Computed values

Crystal & Symmetry & System & Theory & Remark & Result \\
\hline
YTi$_2$N$_3$ & P-3m1 & - & r²SCAN & - & electronic density of states near the Fermi level (within about 0.2 eV) 0.338 states/eV per atom; unscreened plasma energy averaged over polarisation directions 4.962 eV; basal-plane Drude plasma energy ħω_p 5.248 eV; bare c-axis plasma frequency ω$_p$,c 4.335 eV; direction-averaged ρλ 12.13 10⁻¹⁶ Ω m²; ab-plane ρ × λ 10.51 10⁻¹⁶ Ω m² \\
Sr$_2$TlInBr$_2$Cl$_4$ & P1 & - & PBEsol & - & aggregate shear-wave velocity V$_S$ 1.199 km/s; Debye temperature Θ$_D$ from the average sound velocity 123.9 K \\
LaPdGe2Si & I4mm & - & r2SCAN+rVV10+SOC & - & average volume per atom 19.4 Å3/atom \\
Ti5Rh3 & P4/mmm & - & PBEsol & - & average volume per atom 14.8 Å3/atom \\
LaRh$_2$NiB & P4/mmm & - & HSE12 & - & average volume per atom 14.6 Å3/atom \\
Cu$_2$SnCl$_6$ & R3 & biaxial ε$_∥$ = +3%, (0001) plane & PET-OMAD-S+D3(BJ) (machine-learned potential) & - & elastic strain energy 7.556 meV atom⁻¹; ⟨σ$_∥$⟩ (tension positive) 1.696 GPa \\
Nb$_2$S & P4/nmm & +2% [110] uniaxial strain & r2SCAN+D3(BJ) & - & min. optical phonon freq. at Γ (imag. as negative) 67.03 cm^-1 \\
HfRhCuSi$_2$ & F222 & - & AM05 & - & average volume per atom 14.3 Å3/atom \\
PdNi$_5$ & P-6m2 & - & EAM (force field) & - & c$_{44}$ 46.37 GPa; Poisson's ratio (Voigt–Reuss–Hill average) 0.320; longitudinal wave velocity of the polycrystalline aggregate 4.958 km/s; aggregate shear-wave velocity V$_S$ 2.550 km/s; Debye temperature Θ$_D$ from the average sound velocity 373.8 K \\
RhNiCuIn & F-43m & - & PET-OMat-S (machine-learned potential) & - & formation energy per atom -0.12 eV atom⁻¹ \\
MgRu$_2$Al$_3$ & P4/mmm & - & PBEsol+DMFT & - & maximum dynamically screened moment of a d shell in the paramagnetic state 0.000 Bohr magnetons; largest unscreened (instantaneous) d-shell local moment 1.364 Bohr magnetons; m*/m$_{band}$ 1.079 \\
Ga$_2$Al$_2$B$_3$As$_7$ & I-4m2 & - & HSE06 & - & calculated band gap 1.35 eV \\
BeZn$_3$STe$_3$ & R3m & - & optB88-vdW & - & m$_e$* 0.14 m₀ \\
La$_2$In$_3$Sn & Cm & - & AM05 & doubtful: it includes the strain energy of another functional's geometry & formation energy per atom -0.59 eV atom⁻¹ \\
Ti2V3Cu & R-3m & - & MACE-MPA-0 (machine-learned potential) & without LO-TO splitting & maximum zone-center phonon frequency (no LO-TO splitting) 249 cm^-1 \\
HfZr$_2$Co$_6$Sn$_3$ & Immm & - & HSE06 & - & electronic density of states near the Fermi level (within about 0.4 eV) 0.328 states/eV per atom; near-E$_F$ spin polarization -39.48 %; largest local magnetic moment (spin contribution) 1.509 Bohr magnetons \\